DFT results

Task: estimate the r2SCAN meta-GGA result for Ca2La3Sn4 (P21/c, #14).
Answer: electron occupation of the 5d subshell per lanthanum atom 2.1, mean energy of the filled lanthanum 5d states measured from the Fermi level -1.96 eV, electron occupation of the 4f subshell per lanthanum atom 0.1, mean energy of the filled lanthanum 4f states measured from the Fermi level -1.28 eV, electron occupation of the 5s subshell per tin atom 1.4 and mean energy of the filled tin 5s states measured from the Fermi level -7.13 eV

Task: estimate the r2SCAN+rVV10 result for K2Sc2Sb2S (I4/mmm, #139).
Answer: electron occupation of the 3p subshell per potassium atom 6.0, mean energy of the filled potassium 3p states measured from the Fermi level -14.78 eV, electron occupation of the 3d subshell per scandium atom 1.8, mean energy of the filled scandium 3d states measured from the Fermi level -2.75 eV, electron occupation of the 5s subshell per antimony atom 1.7 and mean energy of the filled antimony 5s states measured from the Fermi level -8.65 eV